1. Te-doped Si3Ge (P-4m2, 1.04% of Si sites substituted, 3.8×10²⁰ cm⁻³), ordered alloy, charge-neutral dopants repeated periodically, Si_2Ge_2-coordinated site, cell at the pristine-host r2SCAN lattice, site symmetry mm2 (C2v), spin-orbit omitted: TASK on r²SCAN geometries (remark: the same calculation in HSE06 missed its lab check; another form is close in energy, and other methods may prefer it) optical effective mass along c (undoped host with as many electrons in rigid bands) 0.404 m_e, optical effective mass perpendicular to c (undoped host with as many electrons in rigid bands) 0.450 m_e
2. Sc at the Σ = 9 (221)[1-10] symmetric tilt grain boundary in bcc Mo, sitting substitutionally on Mo positions, solute excess counted as 3.36 solute atoms per nm²: r2SCAN shortest Sc-Mo distance 2.79 Å, Bader charge of the Sc solute 1.47 e, expansion normal to the boundary, relative to the clean one 0.09 Å
3. TiB2 in P6/mmm, Pt migration by the interstitial mechanism: PBEsol on r²SCAN geometries (remark: not checked against measurements; may not be converged with the cell's size) solution energy at the highest saddle (against bulk Pt) 12.03 eV
4. aqueous Ge(OH)3-OGe(OH)3 + HF reaction (Ge–O cleavage, GeO2 cluster model), 2 additional explicit water molecules, 1 M etchant, associative mechanism: PBE0-D3(BJ)/SMD//B3LYP-D4 (remark: this method missed its lab check; in ωB97M-V/SMD it lies below a neighboring minimum, so is no barrier from that side) Gibbs energy of the second transition state relative to the separated reactants (H transfer, 25 °C) 20.1 kJ/mol
5. cubic BN in No. 216, Mn replacing B, charge 0, spin 2, about D2d symmetry, nucleus: N with 4 B at 1.54 to 1.57 Å, 3.99 Å from the atom with the most spin, mean of 4 alike: HSE06 (remark: the ground state is unsure) principal ¹⁴N hyperfine value (smallest in size) 0.85 MHz, principal ¹⁴N hyperfine value (middle in size) 0.88 MHz, principal ¹⁴N hyperfine value (largest in size) 1.44 MHz, core-polarization part of the isotropic ¹⁴N hyperfine coupling -0.09 MHz
6. amorphous In-Ga-Zn oxide (In:Ga:Zn = 2:1:3), O atom (bonded to 3 In and 1 Zn; 3.79 Å from the defect) at interstitial H (charge +1; as a hydroxyl; nearest metals Zn at 2.3 Å, Ga at 2.5 Å, Ga at 2.6 Å, In at 2.6 Å and In at 2.9 Å): HSE06 on r²SCAN geometries (remark: such values missed their lab check; a learned potential made the glass) quadrupole coupling C_Q of ¹⁷O 2.30 MHz
7. monoclinic HfO2 in P21/c, Zr on Hf's site next to interstitial Cu, charge +2, spin 1/2, about C1 symmetry, nucleus: Hf with 7 O at 2.04 to 2.23 Å and 1 Cu at 2.55 Å, 2.55 Å from the atom with the most spin, the higher in isotropic coupling's size of 2 such: DD-PBE0 on HSE06 geometries net spin on the atom (in its Voronoi cell) -0.005 electrons
8. gaseous borazine: binary-encounter-Bethe (BEB) theory on G0W0 levels//ωB97X-D3(BJ) (remark: not checked against measurements) total electron-impact ionization cross section at 12 eV 0.315 Å², total electron-impact ionization cross section at 15 eV 1.61 Å², total electron-impact ionization cross section at 20 eV 4.51 Å², total electron-impact ionization cross section at 30 eV 8.81 Å², total electron-impact ionization cross section at 50 eV 12.4 Å², total electron-impact ionization cross section at 70 eV 13.2 Å²